Y4PAsBiSb (space group P2/m) by DFT (r2SCAN) → density of states within about 0.2 eV of the Fermi energy 0.123 states/eV per atom
MnIn (space group P6/mmm), -2% uniaxial strain along [11-20] by DFT (r2SCAN) → density of states within about 0.2 eV of the Fermi energy 0.503 states/eV per atom, spin polarisation of the electronic states near the Fermi level -47.54 %, largest local spin magnetic moment μ_spin 3.879 μ_B, E(ε) − E(0) 3.534 meV atom⁻¹, stress along the uniaxial loading direction (positive for tension) -2.544 GPa
MgSc3O (space group Pmmm) by DFT (r2SCAN) → density of states within about 0.2 eV of the Fermi energy 0.664 states/eV per atom, intraband plasma frequency ωp (isotropic average) 3.144 eV, ρ × λ (directional average) 17.51 10⁻¹⁶ Ω m²
Sc3Rh2 (space group P-3m1) by DFT-PBEsol → density of states within about 0.2 eV of the Fermi energy 0.723 states/eV per atom, G_VRH 33.37 GPa, isotropic Young's modulus in the Voigt–Reuss–Hill (VRH) scheme 90.96 GPa, c11 152.7 GPa, c12 86.24 GPa, c13 94.60 GPa
AuAsTe4 (space group C2/m) by WC → density of states within about 0.2 eV of the Fermi energy 0.498 states/eV per atom
Ca3Zn (space group Pm-3m), on the lattice of Ca3Mg by DFT (r2SCAN) → density of states within about 0.2 eV of the Fermi energy 1.041 states/eV per atom
Zr2As2O (space group C2/m) by DFT-PBEsol → density of states within about 0.2 eV of the Fermi energy 0.196 states/eV per atom, G_VRH 51.12 GPa, isotropic Young's modulus in the Voigt–Reuss–Hill (VRH) scheme 127.3 GPa, Poisson's ratio νH in the Hill approximation 0.245, longitudinal wave velocity of the polycrystalline aggregate 4.998 km s⁻¹, transverse elastic wave velocity in the polycrystal 2.904 km s⁻¹
InLaPt2Al2 (space group P-3m1) by DFT (r2SCAN) → density of states within about 0.2 eV of the Fermi energy 0.468 states/eV per atom
MgTiZr2C (space group P4/mmm) by MS-B86bl → density of states within about 0.2 eV of the Fermi energy 0.588 states/eV per atom
WMnAl (space group I4mm), on the lattice of CrMnAl by DFT (r2SCAN) → density of states within about 0.2 eV of the Fermi energy 0.388 states/eV per atom, mean magnitude of the group velocity on the Fermi surface 3.949 10⁵ m/s
LaPdAs (space group I41md) by MS-PBEl → density of states within about 0.2 eV of the Fermi energy 0.436 states/eV per atom
Sc4BiTe4 (space group C2/m) by hybrid DFT (HSE06) → density of states within about 0.2 eV of the Fermi energy 0.285 states/eV per atom
Hf4PtZn (space group Cmmm) by WC → density of states within about 0.2 eV of the Fermi energy 0.626 states/eV per atom
AlB2-type TiB2 (space group P6/mmm), -1.5% uniaxial strain along [11-20] by hybrid DFT (HSE06) → density of states within about 0.2 eV of the Fermi energy 0.100 states/eV per atom, E(ε) − E(0) 4.071 meV atom⁻¹, stress along the uniaxial loading direction (positive for tension) -10.47 GPa
GdNiAs (space group P63/mmc), on the lattice of LaNiAs by PBEsol+SOC → density of states within about 0.2 eV of the Fermi energy 0.565 states/eV per atom, largest local spin magnetic moment μ_spin 6.767 μ_B, largest absolute orbital contribution to an atom's magnetic moment 0.061 μ_B
LaRuSi3 (space group I4mm) by r2SCAN+rVV10 → density of states within about 0.2 eV of the Fermi energy 0.354 states/eV per atom
HfZrW2Ge2 (space group I4mm), on the lattice of HfZrV2Ge2 by MS0 → density of states within about 0.2 eV of the Fermi energy 0.413 states/eV per atom
Ta4AlGe (space group I422) by WC → density of states within about 0.2 eV of the Fermi energy 0.614 states/eV per atom
Ta2Ti2CN (space group Imm2) by HSE12s → density of states within about 0.2 eV of the Fermi energy 0.366 states/eV per atom
VCrPt4 (space group Pmmm), -3% uniaxial strain along [010] by hybrid DFT (HSE06) → density of states within about 0.2 eV of the Fermi energy 0.557 states/eV per atom, spin polarisation of the electronic states near the Fermi level 23.68 %
CaMgYZn (space group P4mm) by LDA (VWN) (remark: doubtful) → density of states within about 0.2 eV of the Fermi energy 0.876 states/eV per atom
Pd2AuCu (space group P4/mmm) by DFT (LDA) → density of states within about 0.2 eV of the Fermi energy 0.799 states/eV per atom, mean magnitude of the group velocity on the Fermi surface 4.043 10⁵ m/s
BaAu3Si (space group Pm-3m) by AM05 → density of states within about 0.2 eV of the Fermi energy 0.339 states/eV per atom, relative energy vs. the I4mm polymorph 73.33 meV atom⁻¹
Mg4AuGa (space group I422) by DFT (r2SCAN) → density of states within about 0.2 eV of the Fermi energy 0.334 states/eV per atom
BaSrPtCl (space group P21/m) by hybrid DFT (HSE06) → density of states within about 0.2 eV of the Fermi energy 0.294 states/eV per atom, G_VRH 12.77 GPa, isotropic Young's modulus in the Voigt–Reuss–Hill (VRH) scheme 33.77 GPa, Poisson's ratio νH in the Hill approximation 0.323, longitudinal wave velocity of the polycrystalline aggregate 2.843 km s⁻¹, transverse elastic wave velocity in the polycrystal 1.455 km s⁻¹
Ti3Cu2 (space group I4/mmm) by hybrid DFT (HSE06) → density of states within about 0.2 eV of the Fermi energy 0.741 states/eV per atom
InP (space group I4/m), at 1 GPa by DFT-PBEsol → density of states within about 0.2 eV of the Fermi energy 0.393 states/eV per atom
MoCo5 (space group P-62m) by mBEEF (remark: doubtful) → density of states within about 0.2 eV of the Fermi energy 1.023 states/eV per atom, spin polarisation of the electronic states near the Fermi level -38.67 %, largest local spin magnetic moment μ_spin 1.543 μ_B
MgCu4Zn (space group F-43m) by r2SCAN+SOC → density of states within about 0.2 eV of the Fermi energy 0.390 states/eV per atom
La2Zr3Zn2 (space group R3m) by DFT-PBEsol → density of states within about 0.2 eV of the Fermi energy 0.793 states/eV per atom, G_VRH 30.18 GPa, isotropic Young's modulus in the Voigt–Reuss–Hill (VRH) scheme 78.62 GPa, c11 128.1 GPa, c12 57.77 GPa, c13 33.21 GPa
BaZn2GeGa (space group I4mm) by hybrid DFT (HSE06) → density of states within about 0.2 eV of the Fermi energy 0.258 states/eV per atom, G_VRH 42.46 GPa, isotropic Young's modulus in the Voigt–Reuss–Hill (VRH) scheme 100.8 GPa, c11 103.5 GPa, c12 23.72 GPa, c13 33.69 GPa
Ca2LaC2 (space group R-3m) by DFT (LDA) → density of states within about 0.2 eV of the Fermi energy 1.408 states/eV per atom